Simulation summary

## Ca4P2HI [R-3m]
r2SCAN meta-GGA results
formation enthalpy: -1.33 eV/atom